tetragonal intermetallic CuAg2Au (No. 129) was studied in r²SCAN, where its theoretical band gap equals 0.00 eV.